gaseous Ru(CO)(PMe3), name: carbonyl(trimethylphosphine)ruthenium by PBE0-D3(BJ)//ωB97X-D3(BJ) (remark: not checked against measurements) → anion vertical detachment energy 0.87 eV
bare Si(100) slab with buckled Si–Si dimers in p(2×2) periodicity, reaction Si3H8 → SiH2(SiH3)* + SiH3*, 1.18 nm² surface unit cell by HSE06-D3(BJ)//r2SCAN+rVV10 (remark: not checked against measurements) → reaction energy (from the separated reactants to the adsorbed products) -3.06 eV
bare Ru(0001) slab, reaction Ru(cymene)(chd) → C16H21Ru* + H* (by C-H scission; Ru(cymene)(chd) = (1,3-cyclohexadiene)(p-cymene)ruthenium) at a full inhibitor layer of acetylacetone (enol) (bound by Hacac → C5H7O2* + ½ H2; 2.5 per nm²), surface cell area 1.57 nm², p = 10 Pa by transition-state theory on rev-vdW-DF2//r2SCAN+rVV10 (remark: not checked against measurements; the inhibitors move aside, over an unknown barrier; with estimated vibrations) → Arrhenius activation energy of the reaction from the adsorbed state (250 °C) 1.78 eV, log10 of the rate constant of the reaction from the adsorbed state in s⁻¹ (250 °C) -4.8, log10 of the reaction probability per collision (250 °C) -16.2
gaseous GeH(NMe2)⁻, doublet, anion of: (dimethylamido)hydridogermanium by ωB97X-D3(BJ) → Hirshfeld charge on the Ge atom -0.40 e, Hirshfeld charge on the lone H on the central Ge -0.17 e, Hirshfeld charge on the dimethylamido ligand -0.43 e, Hirshfeld spin population on the Ge atom 0.82, Hirshfeld spin population on the lone H on the central Ge 0.03, Hirshfeld spin population on the dimethylamido ligand 0.15